Calculated properties

DFT (r2SCAN) gives Cu₄Be (P2₁/m) (spin polarization neglected) a calculated density of 8.09 g/cm³ and an electronic density of states at the Fermi level N(EF) of 0.293 per eV per atom.